Calculated properties

the P2_1/c LaTaO4 (100)/F-43m CdTe (110) interface was studied in r2SCAN+rVV10, where its W_sep equals 0.369 J m-2, its shortest interfacial contact distance equals 2.27 Å and its interfacial dipole equals -0.497 eV.